Relaxed structures from a DFT study of the gas-phase protolysis WCl5 + PH3 → W(PH2)Cl4 + HCl

They can include metastable forms and fragments. Learned potentials proposed many of the starting structures.

A free molecule (4 Cl, 2 H, 1 P and 1 W atoms, doublet), relaxed in ωB97X-D3(BJ):
8
pbc="F F F"
W -0.411 0.259 0.659
Cl 1.082 0.699 2.286
Cl -2.629 0.471 0.751
Cl -0.393 -1.952 1.29
Cl -0.047 2.364 -0.192
P 0.243 -0.514 -1.437
H 0.994 -1.697 -1.325
H 1.161 0.37 -2.032

The reactants' complex (5 Cl, 3 H, 1 P and 1 W atoms, doublet), relaxed in ωB97X-D3(BJ):
10
pbc="F F F"
W 0.435 0.994 -0.011
Cl 0.072 1.025 -2.3
Cl 2.385 -0.112 -0.373
Cl 1.008 3.187 0.02
Cl -1.821 1.27 0.353
Cl 0.778 0.772 2.27
P -0.514 -1.363 0.003
H -1.176 -1.715 1.19
H -1.505 -1.596 -0.964
H 0.34 -2.463 -0.188
